First-principles data

| crystal | symmetry | method | remark | result |
|---|---|---|---|---|
| Al5GaP3Sb3 | Pmm2 | DFT-PBEsol | - | arithmetic mean of the Voigt and Reuss shear moduli 35.98 GPa; VRH-averaged elastic modulus E 91.30 GPa; Poisson's ratio (Hill) 0.269; calculated Vickers hardness (empirical relation) 5.433 GPa; longitudinal wave speed cL in a polycrystal 5.500 km s⁻¹; aggregate shear-wave velocity VS 3.093 km s⁻¹ |
| barium tin sulfide BaSnS3 | C2/m | DFT-PBEsol | - | arithmetic mean of the Voigt and Reuss shear moduli 17.87 GPa; VRH-averaged elastic modulus E 46.88 GPa; Poisson's ratio (Hill) 0.312; longitudinal wave speed cL in a polycrystal 3.745 km s⁻¹; aggregate shear-wave velocity VS 1.958 km s⁻¹ |
| BaSrZnGe | Amm2 | PET-OMat-S (machine-learned potential) | - | arithmetic mean of the Voigt and Reuss shear moduli 11.59 GPa; VRH-averaged elastic modulus E 29.56 GPa; Poisson's ratio (Hill) 0.276; longitudinal wave speed cL in a polycrystal 2.877 km s⁻¹; aggregate shear-wave velocity VS 1.601 km s⁻¹; elastic-constant Debye temperature TD 164.9 K |
| Zn2GeSiAs4 | I-4 | MACE-MPA-0 (machine-learned potential) | - | arithmetic mean of the Voigt and Reuss shear moduli 29.83 GPa; VRH-averaged elastic modulus E 78.05 GPa; c11 98.04 GPa; c12 55.80 GPa; c13 54.64 GPa; c33 86.33 GPa |
| magnesium zinc sulfide Mg4ZnS5 | I-4m2 | PET-OMat-S (machine-learned potential) | - | arithmetic mean of the Voigt and Reuss shear moduli 21.41 GPa; VRH-averaged elastic modulus E 57.10 GPa; c11 92.97 GPa; c12 29.35 GPa; c13 48.54 GPa; c33 75.59 GPa |
| AgCuZnSiTe4 | I-4 | PET-MAD-S 1.6 (machine-learned potential) | - | arithmetic mean of the Voigt and Reuss shear moduli 19.71 GPa; VRH-averaged elastic modulus E 52.24 GPa; c11 64.85 GPa; c12 41.55 GPa; c13 42.19 GPa; c33 67.46 GPa |
| intermetallic Ni2Ga2Sn | P-3m1 | PET-OMat-S (machine-learned potential) | - | arithmetic mean of the Voigt and Reuss shear moduli 42.19 GPa; VRH-averaged elastic modulus E 111.8 GPa; c11 155.5 GPa; c12 82.91 GPa; c13 64.49 GPa; c33 226.6 GPa |
| W4Te5Se3 | Cm | rVV10 | - | arithmetic mean of the Voigt and Reuss shear moduli 29.20 GPa; VRH-averaged elastic modulus E 71.42 GPa; highest Γ-point phonon frequency of the simulation cell 261.5 cm^-1; mixing energy relative to WSe2 and WTe2 in the P63/mmc structure 16.80 meV/atom; Poisson's ratio (Hill) 0.223; hole effective mass (harmonic mean over directions) 1.275 m0 |
| intermetallic In6Bi3Pt | Cm | PET-OMat-S (machine-learned potential) | doubtful: it relaxed to a cell whose proportions differ from the given one's by over 8% | arithmetic mean of the Voigt and Reuss shear moduli 9.09 GPa; VRH-averaged elastic modulus E 24.87 GPa; highest Γ-point phonon frequency of the simulation cell 151.6 cm^-1; mixing energy relative to In3Bi2 and In3Pt2 in the P-3m1 structure 12.92 meV/atom; Poisson's ratio (Hill) 0.367; longitudinal wave speed cL in a polycrystal 2.305 km s⁻¹ |
| potassium scandium niobium oxide KSc2NbO6 | R3 | MACE-MPA-0 (machine-learned potential) | - | arithmetic mean of the Voigt and Reuss shear moduli 53.42 GPa; VRH-averaged elastic modulus E 137.9 GPa; c11 212.5 GPa; c12 92.59 GPa; c13 53.05 GPa; c33 178.6 GPa |
| Tl6AsPO8 | P3 | MACE-MPA-0 (machine-learned potential) | - | arithmetic mean of the Voigt and Reuss shear moduli 5.30 GPa; VRH-averaged elastic modulus E 13.05 GPa; highest Γ-point phonon frequency of the simulation cell 922.3 cm^-1; mixing energy relative to Tl3PO4 and Tl3AsO4 in the P63 structure 0.585 meV/atom; Poisson's ratio (Hill) 0.231; longitudinal wave speed cL in a polycrystal 1.531 km s⁻¹ |
| Sr2SCl2 | P-3m1 | PET-OMAD-S+D3(BJ) (machine-learned potential) | - | arithmetic mean of the Voigt and Reuss shear moduli 15.94 GPa; VRH-averaged elastic modulus E 41.99 GPa; c11 68.37 GPa; c12 35.95 GPa; c13 35.61 GPa; c33 34.00 GPa |